formula & case & method & remark & (+3/+2) charge transition level above the a-InGaZnO₄ VBM [eV] & (+2/+1) charge transition level above the a-InGaZnO₄ VBM [eV] \\
\hline
oxygen vacancy with incorporated hydrogen near the interface between amorphous SiO₂ and the amorphous InGaZnO₄ beneath it & 5.6 Å into the amorphous SiO2 from interface 2 & hybrid DFT (HSE06) & one site in one model; a metastable level; the passivant doesn't stay bonded at the defect; its depth differs with its charge; this method missed its lab check & 2.20 & 1.60 \\